Computed values

HISS predicts that a Si vacancy near the interface of nitrided SiO2 on Si(110) (8.4 Å into the Si from interface 1, at a site bonded to 4 Si) (remark: one site in one model; shallow levels aren't counted) has a q(EF = E_VBM), Si of 2 e and a q(EF = EC), Si of -2 e.

HISS gives the oxygen–nitrogen-vacancy complex in the vicinity of the Si(001)–Si3N4 interface (2.1 Å into the amorphous Si3N4 from interface 1) (remark: one site in one model; shallow levels aren't counted; includes a wider rearrangement of the stack; the defect moves or rebonds away from this site) a q(EF = E_VBM), Si of 1 e and a q(EF = EC), Si of -1 e.

r2SCAN predicts that interstitial hydrogen near the interface between HfSiO4 and Si(001) (0.1 Å into the Si from interface 1, the upper (001) face of Si against HfSiO4, bonded to 1 O at charge +1, bonded to 1 Si at charge -1) (remark: one site in one model; shallow levels aren't counted; includes a wider rearrangement of the stack; its depth differs with its charge) has a q(EF = E_VBM), Si of 1 e and a q(EF = EC), Si of -1 e.